Computed values

ReNClF5 (space group No. 11); r2SCAN+rVV10; total magnetic moment per atom 0.00 μB per atom
Fe(OH)Cl2·H2O (space group P1); DFT-r2SCAN; total magnetic moment per atom 0.00 μB per atom
LiBe3CrS5 (space group No. 156); DFT-PBE; total magnetic moment per atom 0.00 μB per atom
VFe (space group No. 129); DFT-r2SCAN; total magnetic moment per atom 0.00 μB per atom [lab value: VFe (CuZn type, Pm-3m): saturation moment per atom 0.49 μB (0 K, ordered state)]
K2Pb2BiSb (space group No. 156); DFT-r2SCAN; total magnetic moment per atom 0.00 μB per atom
IrSbS (space group Pca21); DFT-r2SCAN; total magnetic moment per atom 0.00 μB per atom
FeWCl6 (space group No. 3); r2SCAN+U+rVV10 (remark: the magnetic order is undecided); total magnetic moment per atom 0.25 μB per atom
ScNi3N (space group No. 221); DFT-r2SCAN; total magnetic moment per atom 0.00 μB per atom
Lu2Hf2O7 (space group No. 65); DFT-HSE06; total magnetic moment per atom 0.00 μB per atom
KLi3S2 (space group No. 31); r2SCAN+rVV10; total magnetic moment per atom 0.00 μB per atom
LaBi2O4Cl (space group No. 123); r2SCANh; total magnetic moment per atom 0.00 μB per atom
RbAuCl3 (space group No. 12); r2SCAN+rVV10; total magnetic moment per atom 0.00 μB per atom